Simulation summary

rhombohedral HfZrN₂ [No. 166] / DFT (r2SCAN) / real part of the relative permittivity at 633 nm -16 / imaginary part of the dielectric function at 633 nm 2.3
orthorhombic La₂Cu₃Ga [No. 25] / DFT (r2SCAN) / real part of the relative permittivity at 633 nm -11 / imaginary part of the dielectric function at 633 nm 11
monoclinic Ta₂NbTe₆ [No. 12] / r²SCAN+rVV10 / real part of the relative permittivity at 633 nm 5.8 / imaginary part of the dielectric function at 633 nm 13
TaIr5Ga4 [P4/mmm] / DFT (r2SCAN) / real part of the relative permittivity at 633 nm 1.2 / imaginary part of the dielectric function at 633 nm 15
rhombohedral NaAmS₂ [No. 166] / DFT (r2SCAN) / real part of the relative permittivity at 633 nm 7.4 / imaginary part of the dielectric function at 633 nm 0.84
orthorhombic HfNiAs [No. 62] / DFT (r2SCAN) / real part of the relative permittivity at 633 nm 6.4 / imaginary part of the dielectric function at 633 nm 20
tetragonal Pd₅Zn₄In [No. 123] / DFT (r2SCAN) / real part of the relative permittivity at 633 nm -8.3 / imaginary part of the dielectric function at 633 nm 7.0
tetragonal YMgPd₆ [No. 123] / DFT (r2SCAN) / real part of the relative permittivity at 633 nm 4.5 / imaginary part of the dielectric function at 633 nm 16
tetragonal Sr₂CaPd₄As₃ [No. 115] / DFT (r2SCAN) / real part of the relative permittivity at 633 nm 2.9 / imaginary part of the dielectric function at 633 nm 10
tetragonal Zr₄PdSn [No. 124] / DFT (r2SCAN) / real part of the relative permittivity at 633 nm -2.8 / imaginary part of the dielectric function at 633 nm 20
tetragonal Ca₂MgZn [No. 123] / DFT (r2SCAN) / real part of the relative permittivity at 633 nm -3.5 / imaginary part of the dielectric function at 633 nm 10
orthorhombic BaAg₄Si₂ [No. 65] / DFT (r2SCAN) / real part of the relative permittivity at 633 nm -1.3 / imaginary part of the dielectric function at 633 nm 12
NbCuGe2 [P4/nmm] / DFT (r2SCAN) / real part of the relative permittivity at 633 nm 14 / imaginary part of the dielectric function at 633 nm 30
Cr2MnGeN [I4/mcm] / DFT (r2SCAN) / real part of the relative permittivity at 633 nm 4.3 / imaginary part of the dielectric function at 633 nm 18
orthorhombic MnPt₅ [No. 65] / DFT (r2SCAN) / real part of the relative permittivity at 633 nm -11 / imaginary part of the dielectric function at 633 nm 26
orthorhombic TaRu₃ [No. 44] / DFT (r2SCAN) / real part of the relative permittivity at 633 nm -0.34 / imaginary part of the dielectric function at 633 nm 44